First-principles data

InSn (space group No. 187) ((3,3) superlattice) was studied in DFT (LDA), where its density of states within about 0.4 eV of the Fermi level equals 0.519 states/eV per atom. Within DFT-PBEsol, C15 Co₂Ti (space group No. 227) is found to have a density of states within about 0.4 eV of the Fermi level of 1.388 states/eV per atom. post-perovskite F₃NaZn (space group No. 63) was studied in DFT-PBEsol, where its lattice constant a equals 3.043 Å, its lattice constant b equals 10.10 Å, its lattice constant c equals 7.433 Å, its density equals 4.224 g/cm³, its mean distance to the nearest neighbour equals 2.085 Å and its mean distance from Zn to its 6 nearest neighbours equals 2.042 Å. Within PET-OMAD-S (machine-learned potential), Ag₂BiSb (space group No. 51) ((1,1) superlattice) (remark: doubtful: it relaxed to a cell whose proportions differ from the given one's by over 8%) is found to have a volume of 23 Å³/atom. Ca₂CdS₄Zn (space group No. 25) was studied in DFT-HSE06, where its density equals 3.006 g/cm³, its mean distance to the nearest neighbour equals 2.509 Å, its lattice constant a equals 4.195 Å, its lattice constant b equals 8.434 Å, its lattice constant c equals 6.029 Å and its mean distance from S to its 4 nearest neighbours equals 2.593 Å. Within PET-OMat-S (machine-learned potential), GeHfNi (space group No. 187) is found to have an elastic constant C44 of 86.46 GPa, a highest zone-centre vibration of the computed cell of 278.9 cm⁻¹, a Poisson's ratio (Hill average) of 0.295, a longitudinal speed of sound in a polycrystal of 4.676 km/s, a transverse speed of sound in a polycrystal of 2.520 km/s and an elastic Debye temperature of 335.8 K. Within r²SCAN+D3(BJ), As₂CCsK (space group No. 12) ((4,4) superlattice) is found to have a volume of 35 Å³/atom. NiRh₂W (space group No. 38) was studied in AM05 (remark: doubtful: it includes the strain energy of another functional's geometry), where its formation energy equals -0.2 eV/atom. Within DFT-PBEsol, NaRhSe₂ (space group No. 166) is found to have a hole mass (harmonic mean over directions) of 1.498 m_e, a shear modulus (Hill average) of 27.89 GPa, a Young's modulus (Hill average) of 72.05 GPa, an elastic constant C11 of 130.2 GPa, an elastic constant C12 of 44.89 GPa and an elastic constant C13 of 36.48 GPa. Within SevenNet-0 (machine-learned potential), Ca₂N₃P (space group No. 36) is found to have a volume of 14 Å³/atom. Ge₂PoSSn₂Te₂ (space group No. 35) ((2,2) superlattice) was studied in DFT-r2SCAN, where its volume equals 30 Å³/atom. Within DFT-r2SCAN, CoNiPt₂Ru₂V₂ (space group No. 47) ((2,2) superlattice) is found to have a density of states within about 0.4 eV of the Fermi level of 0.829 states/eV per atom. CoGe₄PdPt₆ (space group No. 6) was studied in MS-PBEl (remark: doubtful: it includes the strain energy of another functional's geometry), where its formation energy equals -0.4 eV/atom. Within DFT-PBEsol, As₂CoMo (space group No. 194) is found to have a density of states within about 0.4 eV of the Fermi level of 0.458 states/eV per atom. La₂N₄VW (space group No. 51) ((2,2) superlattice) was studied in DFT-PBEsol, where its volume equals 14 Å³/atom. Within HSEsol, CrMoP2 (space group P-6m2) (2 + 2 superlattice) is found to have a volume of 13 Å³/atom.